First-principles data

According to strained cells' levels (r2SCAN, without spin-orbit coupling), ordered In0.5Ga1.5O3 (R-3) (temperature: 300, bands: hse06, carriers: electrons, doping: 19) has a conduction-band deformation potential of 8.7 eV.
According to r²SCAN, MgCd2As2 (I41/acd) has a formation energy per atom of -0.38 eV/atom.
According to HSE, the zinc tin oxide Zn2Sn3O8 (P63mc) has a calculated VBM–CBM gap of 3.29 eV.
At the r²SCAN level, the lithium gold tantalum telluride Li5AuTa2Te8 (P-42m) shows a mass density of 4.75 g/cm^3, an energy above the convex hull of competing phases of 29 meV per atom and a cohesive energy (E_coh) of 3.55 eV/atom.
At the r2SCANh level, Li3Ta3OSeSF12 (P4/n) shows a calculated VBM–CBM gap of 4.08 eV.
At the r2SCANh level, the zinc titanium molybdenum oxide ZnTiMoO6 (R3) shows a cell volume per atom of 11.6 A^3/atom.
According to phonons alone in r2SCAN, at 300 K, ZrBeSi (P63/mmc) (spin-orbit: if heavy) has a ρ_ph(300 K) from r2SCAN with any SOC correction of 14.51 micro-ohm cm and a conduction-electron mean free path at 300 K calculated with r2SCAN plus any correction for spin-orbit interaction of 31.4 nm.
At the r2SCAN+rVV10 level, the cesium lead arsenide CsPbAs (P63mc) shows a cell volume per atom of 37.1 A^3/atom.